Simulation summary

DD-PBE0 on HSE06 geometries run on α-Al2O3 [R-3c], point defect Ge_Al, charge 0, spin 1/2, about C3 symmetry, nucleus: Al with 6 O at 1.86 to 1.97 Å, 2.75 Å from the atom with the most spin (remark: this charge is never the stable one) finished: quadrupole coupling eQVzz/h of ²⁷Al = 2.37 MHz, net spin on the atom (in its Voronoi cell) = -0.001 electrons
r2SCAN on HSE06 geometries run on wurtzite AlN [P63mc], Si on N's site, charge 0, spin 1/2, about C1 symmetry, nucleus: Al with 3 N at 1.86 to 1.89 Å and 1 Si at 2.27 Å, 2.27 Å from the atom with the most spin finished: quadrupole coupling eQVzz/h of ²⁷Al = 5.33 MHz, net spin on the atom (in its Voronoi cell) = 0.118 electrons